| Formula | Space group | Case | Method | Electronic density of states near the Fermi level (within about 0.4 eV) [states/eV per atom] |
|---|---|---|---|---|
| TaSiC2 | P3m1 | nitrogen incorporated on the carbon sublattice (NC) (next to 3 Si and 1 Ta), under +4.5% of biaxial strain in the (0001) plane (on the ordered crystal's own axes), 25% N | MS2 | 0.417 |
| PdNiGe | Pmn21 | - | DFT (r2SCAN) | 0.370 |
| ordered Sn0.5Ge0.25Si0.25 | P3m1 | arsenic incorporated on the silicon sublattice (AsSi) (next to 4 Sn), 1 in 8 | DFT (PBEsol) | 0.210 |
| Hf3CN2 | C2/m | neutral C vacancy, 30-atom cell | DFT (r2SCAN) | 0.260 |